Calculated properties

GeSi2 (space group Imm2) by PET-MAD-S 1.6 (machine-learned potential) (remark: without LO-TO splitting) -> highest phonon wavenumber at q = 0 (without LO–TO splitting) 482 1/cm